DFT results

single interstitial Sb atom in a-Ni50Zr50, seeded in the largest open-volume sites and relaxed, site-averaged
functional: PBEsol on r2SCAN geometries
remark: the same calculation in r2SCAN missed its lab check; a learned potential made the glass; single hops understate the barrier to diffusion
barrier of the easiest single hop: 1.00 eV

single interstitial Sn atom in a-Ta40W35Si25, seeded in the largest open-volume sites and relaxed, site-averaged
functional: PBEsol on r2SCAN geometries
remark: the same calculation in r2SCAN missed its lab check; a learned potential made the glass; single hops understate the barrier to diffusion
barrier of the easiest single hop: 1.83 eV

single interstitial In atom in a-W64B20N16, seeded in the largest open-volume sites and relaxed, site-averaged
functional: RPBE on r2SCAN geometries
remark: the same calculation in r2SCAN missed its lab check; a learned potential made the glass; other atoms move most in some hops; some hops don't start from their lowest state; single hops understate the barrier to diffusion
barrier of the easiest single hop: 2.26 eV
solution energy at the easiest hop's saddle (against bulk In): 4.69 eV

single interstitial Sn atom in a-Pd80Si20, seeded in the largest open-volume sites and relaxed, site-averaged
functional: r2SCAN
remark: this method missed its lab check; a learned potential made the glass; single hops understate the barrier to diffusion
barrier of the easiest single hop: 0.99 eV